## CH3C(CH)OH/Ir(100) adsorption system
rev-vdW-DF2 results
net Bader charge of the adsorbate: -0.26 e
adsorption-induced work function change at a coverage of one adsorbate per 1.19 nm²: -0.68 eV
largest harmonic frequency of the adsorbed species: 3483 cm^-1

## Si2Cl6 adsorbed on a silicon-terminated C54 TiSi2(111) surface already carrying 1.7 C6H6 per square nanometer, periodic surface cell of 1.82 square nanometres
rev-vdW-DF2 results
net Bader charge of the adsorbate: -0.08 e
change in work function due to adsorption: 0.01 eV
largest harmonic frequency of the adsorbed species: 580 cm^-1

## Rh(PF3)/RhAl(110) adsorption system (Al/Rh-terminated, 11.9 Al/nm² preadsorbed), periodic surface cell of 1.01 square nanometres
rev-vdW-DF2 results
net Bader charge of the adsorbate: -1.62 e
change in work function due to adsorption: 0.02 eV
largest harmonic frequency of the adsorbed species: 804 cm^-1

## SiH2Cl2 adsorbed on hydroxylated tetragonal SrTiO3(001), SrO-terminated, with 3.3 OH bridging two Sr and 3.3 lattice OH per nm², 0.83 intact molecules per nm²
r2SCAN+rVV10 results
remark: partly dissociated, with a bond stretched by over 18%; the real surface's reconstruction is left out; the surface is metastable, as it has a lower form; at best metastable, as a reacted form is lower in r2SCAN+rVV10; a bond of the surface opens
net Bader charge of the adsorbate: -0.01 e
ΔE_vac on adsorption: 1.86 eV